DFT results

PBE gives Ge substituting for Si in orthorhombic ZnSiN2 in Pna21 (1 in 8) an a of 5.311 Å, a lattice parameter b of 6.333 Å, a unit-cell parameter c of 5.094 Å, a mean distance between the dopant and its 4 nearest neighbours of 1.863 Å and a change in average atomic volume of 1.338 %.
PBEsol predicts that TiSn3S4TeSe3 in R3m has a density of states N(E) averaged over approximately EF ± 0.4 eV of 0.331 states/eV per atom and a ΔH_mix relative to TiSn₃S₄Te₄ (R3m) and TiSn₃S₄Se₄ (R3m) of -2.072 meV atom⁻¹.
PBE gives tetragonal ordered TiTa₀.₅Nb₀.₅Co₆ in I4/mmm (remark: doubtful: it includes the strain energy of another functional's geometry) a ΔH_mix relative to TiNbCo₆ (P4/mmm) and TiTaCo₆ (P4/mmm) of 0.084 meV atom⁻¹.
LDA gives a 2D sheet of trigonal PtS₂ in P3̄m1 (layer count 1) an electron affinity of 4.76 eV.
PBE gives tin on the phosphorus site (next to 1 Ga and 3 In) in rhombohedral ordered In₀.₅Ga₀.₅P₀.₅As₀.₅ in R3m (1/8 substitution) a substitution energy E_sub of 1.82 eV.
PET-OMat-S (machine-learned potential) gives the (11-20) surface of NaLaO2 in R-3m (5.4 Å film) a surface energy σ of 1.07 J/m2.
PBEsol gives the trigonal Al₃GaN₃P (112̄0) surface in P3m1 (thickness t = 6.6 Å) an electron affinity of 3.56 eV.
AM05 predicts that rhombohedral ordered Ge₀.₅Si₀.₅C in R3m has a computed electronic band gap of 1.35 eV.